[ωB97M-V//r²SCAN+rVV10] amorphous HfO2 with 6.7×10¹⁴ OH/cm², reaction C2H3O2* + H2 → AcOH + H* at a full inhibitor layer of acetic acid (bound by AcOH + OH* → C2H3O2* + H2O; 6.7 per nm²), lateral cell area: 1.19 nm² (remark: r2SCAN+rVV10 missed its lab check on layers' densities and losses; one patch of a glass that a learned potential made): reaction energy from the separated reactants to the adsorbed products = 1.90 eV, reaction energy from the separated reactants to the separated products = 2.61 eV, product desorption energy = 0.71 eV